Calculated properties

Compound & Symmetry & Functional & Calculated band gap [eV] \\
\hline
O6PuScSr2 & P21/c, #14 & HSE & 2.8 \\
germanium (Ge) & P42/mnm, #136 & r²SCAN & 1.2 \\
Ag2Br8Se & P-1, #2 & HSE & 1.7 \\
Cl2HfI4Tl2 & C2/m, #12 & r2SCAN+rVV10 & 2.3 \\
K2LiO4Sb & I-4, #82 & HSE & 4.7 \\
FeGa2SSe3 & P1, #1 & HSE & 2.6 \\
F6InLiNa2 & P21/c, #14 & r²SCAN & 6.3 \\
BiPt2Se3 & P-3m1 & HSE & 0.0 \\
Ag3Ga11 & Cm, #8 & HSE & 0.0 \\
YAcO2S & P4mm & HSE & 4.4 \\
Ag2I4MoO14 & C2/c, #15 & HSE & 3.2 \\
TlSiF5 & Imm2 & HSE & 6.5 \\